r²SCAN molecular dynamics gives the recoil ejection of O from the surface of clean Cu2O(111) surface (O sitting 0.01 Å below the top atom, 3-fold coordinated to substrate Cu, one run after a 7.197 eV kick straight out along the normal, lateral cell area 1.24 nm², 0 K) an O rise (t = 5.94 fs) of 0.54 Å, an O rise (t = 12.99 fs) of 1.06 Å, an O rise (t = 23.17 fs) of 1.59 Å, an O rise (t = 34.65 fs) of 2.02 Å, an O rise (t = 51.74 fs) of 2.54 Å and an O rise (t = 72.74 fs) of 3.07 Å.